LiPt2Be (P4/mmm)
functional: r2SCAN
crystal density: 14.49 g/cm^3
energy relative to competing phases: 29 meV atom⁻¹
atomisation energy per atom: 4.90 eV per atom
D(E_F): 0.24 per eV per atom

AgK3O8W2 (C2/c)
functional: r2SCAN
crystal density: 4.98 g/cm^3
energy relative to competing phases: 27 meV atom⁻¹
atomisation energy per atom: 5.25 eV per atom

SrHCl (P4/nmm)
functional: optB86b-vdW
crystal density: 3.58 g/cm^3
energy relative to competing phases: -55 meV atom⁻¹
experimental value: density = 3.48 g/cm³ (PbClF type, 298 K)

H4NaPd3 (P-43m)
functional: r2SCAN
crystal density: 7.17 g/cm^3
atomisation energy per atom: 2.98 eV per atom
D(E_F): 0.311 per eV per atom

Cd4KP3 (R-3m)
functional: r2SCAN+rVV10
crystal density: 5.02 g/cm^3
energy relative to competing phases: -32 meV atom⁻¹
atomisation energy per atom: 2.40 eV per atom

CLi4Mg2S2 (P-3m1)
functional: r2SCAN+rVV10
crystal density: 1.96 g/cm^3
energy relative to competing phases: 109 meV atom⁻¹
atomisation energy per atom: 3.56 eV per atom

Cr3MgNa4O12 (Ia-3)
functional: r2SCAN
crystal density: 3.12 g/cm^3
energy relative to competing phases: -5 meV atom⁻¹
atomisation energy per atom: 4.66 eV per atom

ClCu (P-3m1)
functional: r2SCAN
crystal density: 4.16 g/cm^3
energy relative to competing phases: 87 meV atom⁻¹
atomisation energy per atom: 3.12 eV per atom
experimental value: ClCu (F-43m): cohesive energy = 596 kJ/mol (heats of formation); ClCu (nantokite, F-43m): density = 4.136 g/cm³ (synthetic)

La2OsIrI (P-6m2)
functional: r2SCAN+rVV10
crystal density: 9.09 g/cm^3
energy relative to competing phases: 131 meV atom⁻¹
atomisation energy per atom: 6.08 eV per atom
D(E_F): 0.75 per eV per atom

LaBi3S6 (P21/m)
functional: r2SCAN+rVV10
crystal density: 6.13 g/cm^3
energy relative to competing phases: 3 meV atom⁻¹
atomisation energy per atom: 4.01 eV per atom

ordered Na0.5Li0.5O (P63/mmc)
functional: r2SCAN+rVV10
crystal density: 2.59 g/cm^3
energy relative to competing phases: -29 meV atom⁻¹
atomisation energy per atom: 3.54 eV per atom

AlNaO2 (P4/nmm)
functional: r2SCAN
crystal density: 2.84 g/cm^3
energy relative to competing phases: 263 meV atom⁻¹
atomisation energy per atom: 5.14 eV per atom
experimental value: AlNaO2 (β, Pna21): density = 2.693 g/cm³